MACE-MPA-0+D3(BJ) (machine-learned potential) predicts that monoclinic P2TeO8 [C2/m] has an energy relative to the Pnnm phase of 30.43 meV/atom.